Simulation summary

Within rVV10, rhombohedral Li2HfCl6 in R-3 (uniaxial strain ε = -2% along [11-20]) is found to have a strain energy E_s of 1.274 meV/atom and a uniaxial normal stress (compression negative) of -0.928 GPa.
monoclinic BiSb3O8 in C2 (+1% equibiaxial strain in (001)) was studied in PBEsol, where its strain energy E_s equals 1.821 meV/atom and its half-trace of the in-plane stress tensor (compression negative) equals 2.227 GPa.
Within PET-OMAD-S (machine-learned potential), MoPt2-type VNi2 (-2.4% equibiaxial strain in (001)) is found to have a strain energy E_s of 17.91 meV/atom and a half-trace of the in-plane stress tensor (compression negative) of -11.18 GPa.
Within PET-MAD-S 1.6+D3(BJ) (machine-learned potential), orthorhombic Al3P2As in Imm2 (+1.5% equibiaxial strain in (100)) is found to have a strain energy E_s of 4.734 meV/atom and a half-trace of the in-plane stress tensor (compression negative) of 2.390 GPa.
fluorite-type SrCl2 in Fm-3m (uniaxial strain ε = -1.6% along [110]) was studied in rev-vdW-DF2, where its strain energy E_s equals 0.745 meV/atom and its uniaxial normal stress (compression negative) equals -0.509 GPa.
Within vdW-DF3-opt1, trigonal KMgPCl6 in P312 (under biaxial strain of +3.6% in the (10-10) plane, other dimensions fixed) is found to have a strain energy E_s of 9.086 meV/atom and a half-trace of the in-plane stress tensor (compression negative) of 1.408 GPa.
antifluorite Li2O (uniaxial strain ε = +4.5% along [111]) was studied in rigid-ion Morse (force field), where its strain energy E_s equals 8.575 meV/atom and its uniaxial normal stress (compression negative) equals 7.340 GPa.
rhombohedral Hg6ZnS2Se5 in R3m (shear strain of +3.38% between the [0001] and [1-100] directions) was studied in r²SCAN+rVV10, where its strain energy E_s equals 1.149 meV/atom and its shear stress component equals 0.406 GPa.
Zn2Si2PAs3 in C2 (+3% biaxial strain in the (001) plane, other dimensions held) was studied in LDA, where its strain energy E_s equals 20.89 meV/atom and its half-trace of the in-plane stress tensor (compression negative) equals 5.332 GPa.
Cu2CdGeSe3Te in Cm (-0.5% uniaxial strain along [010]) was studied in PBEsol, where its strain energy E_s equals 0.109 meV/atom and its uniaxial normal stress (compression negative) equals -0.311 GPa.
Within PET-OMAD-S (machine-learned potential), monoclinic B3PAsSb in Cm (uniaxial strain ε = +1.6% along [100]) is found to have a strain energy E_s of 2.942 meV/atom and a uniaxial normal stress (compression negative) of 4.138 GPa.
rhombohedral SnSb2Te4 in R-3m (-2.4% equibiaxial strain in (0001)) was studied in LDA, where its strain energy E_s equals 8.687 meV/atom and its half-trace of the in-plane stress tensor (compression negative) equals -1.834 GPa.